DFT results

## CoAg2Al2 [I4mm]
TM results
density of states within about 0.4 eV of the Fermi energy: 0.442 states/eV per atom
degree of spin polarisation around E_F: -15.34 %
maximum local spin moment: 0.860 μB

## NbW3Ni4Ge4 [No. 6]
r²SCAN results
crystal density: 11.92 g/cm3
mean NN distance: 2.425 Å
unit-cell parameter a: 6.247 Å
b: 3.628 Å
unit cell dimension c: 7.194 Å
β (conventional cell): 90.93 deg

## ScSi2NbO8 [No. 82]
r²SCAN50 results
calculated widest DOS gap near the Fermi level E_F: 7.823 eV
calculated gap between the highest occupied and lowest unoccupied levels: 7.823 eV

## gamma-gallium monoselenide, Bi incorporated on the Ga sublattice (BiGa) (site 1 of 2), substitution level 1/14
r²SCAN+rVV10 results
substitution energy E_sub: 2.20 eV

## CsNaC2 [No. 57], Si incorporated on the C sublattice (SiC) (5-fold site), substitution level 1/16
mBEEF results
remark: doubtful: it includes the strain energy of another functional's geometry
substitution energy E_sub: 1.55 eV

## (101) Ti6CSb2 surface [No. 225], t_film = 4.8 Å
HSE06 results
remark: doubtful
EA: 3.96 eV

## Ta2VO6 [No. 162], neutral H interstitial defect (H_i), supercell of 27 atoms
BLYP results
total spin moment m_s of the cell: 8 μB
maximum local spin moment: 2.528 μB

## Au2Zn2In [No. 139], Pb incorporated on the In sublattice (PbIn), substitution level 1/5
HSE06 results
substitution energy E_sub: -0.02 eV

## PdSn5 [No. 69], Au incorporated on the Pd sublattice (AuPd), substitution level 1/4
PET-OMat-S (machine-learned potential) results
substitution energy E_sub: 0.61 eV

## Sr2PtPd3Si4 [C222]
SG4 results
density of states within about 0.4 eV of the Fermi energy: 0.484 states/eV per atom

## cadmium dibromide [No. 166]
HSE06+D3 results
cell volume per atom: 30.0 Å³/atom

## Ba2In7Al [No. 115], neutral In monovacancy (VIn) (site 3 of 5), 30-atom cell, chemical potentials of the pure elements
HSE06 results
remark: doubtful: it includes the strain energy of another functional's geometry
E_form: 0.70 eV